## tetragonal NiAu₄Ag intermetallic in P4/mmm, +3% shear, axes [100] and [001]
PBEsol results
lowest q = 0 optical phonon frequency ν_opt (minus sign if imaginary): 48.69 1/cm

## tetragonal nickel aluminum silicide Ni₆AlSi in P4/mmm
PBEsol results
average volume per atom: 11 Å³/atom

## tetragonal ZrTa₂Hf₃ intermetallic in P4/mmm
SevenNet-0 (machine-learned potential) results
c44: 0.52 GPa
Hill-averaged Poisson ratio: 0.491

## cubic CdSe in F4̄3m, (110) biaxial strain, ε = -1%
bond-order (force field) results
strain energy: 1.501 meV per atom
avg. in-plane stress (+ = tension): -0.915 GPa

## tetragonal beryllium magnesium cadmium telluride BeMgCd₂Te₄ in P4̄2m, (001) biaxial strain, ε = -1.6%
TASK results
calculated smallest direct gap: 2.829 eV

## rhombohedral K₃Rb₃TeS₂Se₃ in R3, ε_[11̄00] = -0.75%, uniaxial
HSE06 results
unit cell dimension a: 9.152 angstrom
unit-cell edge length c: 18.57 angstrom
ρ: 2.950 g/cm3
mean distance to the closest neighbouring atom: 2.868 angstrom
shortest center-to-vertex distance in the Rb coordination polyhedron: 3.517 angstrom
d_max from Rb to its first coordination shell: 4.488 angstrom

## cubic Cd₂ScZn intermetallic in F4̄3m
vdW-DF3-opt2 results
average volume per atom: 19 Å³/atom

## Al3Rh3Ni2PdZn3 in Imm2
MACE-MPA-0 (machine-learned potential) results
highest zone-center phonon frequency of the computed cell: 301.1 1/cm

## tetragonal strontium silver tin silicide SrAg₂SnSi in I4mm
PET-OMAD-S (machine-learned potential) results
average volume per atom: 22 Å³/atom

## tetragonal Ag₅BrI₄ in I4/mmm, (110) biaxial strain, ε = -1%
DSH+SOC results
calculated electronic band gap: 2.3 eV

## tetragonal Zr₂TiAu intermetallic in P4/mmm, (100) biaxial strain, ε = +1.6%
r2SCAN results
density of states within about 0.2 eV of the Fermi energy: 0.850 states/eV per atom
strain energy: 5.610 meV per atom
avg. in-plane stress (+ = tension): 2.919 GPa

## rhombohedral Hf₂Mn₃Fe intermetallic in R3̄m, [0001] axis strained by +2%, remaining dimensions unchanged
r2SCAN results
remark: doubtful
uniaxial stress (tension positive): 5.708 GPa

## orthorhombic In₂Pt₄CdMgBa₂ in C222
HISS+SOC results
density of states within about 0.4 eV of the Fermi energy: 0.395 states/eV per atom
energy relative to the composition-weighted average of BaMgPt₂In and BaCdPt₂In in their I4̄m2 forms: -1.982 meV per atom

## tetragonal CaAg₃Ga intermetallic in I4mm
PBEsol results
density of states within about 0.2 eV of the Fermi energy: 0.427 states/eV per atom
direction-averaged ω_p: 5.714 eV
in-plane Drude plasma frequency: 5.567 eV
free-carrier plasma energy in the c direction: 5.998 eV
direction-averaged resistivity scaling figure of merit (ρ_0λ): 12.33 10⁻¹⁶ Ω m²
bulk resistivity × MFP, basal plane: 12.64 10⁻¹⁶ Ω m²

## monoclinic yttrium scandium indium selenide YSc₂In₃Se₆ in C2/m
PBEsol results
ΔH_f: -1.2 eV per atom

## rhombohedral Sc₂AsO in R3̄m
PBEsol results
calculated electronic band gap: 0.0 eV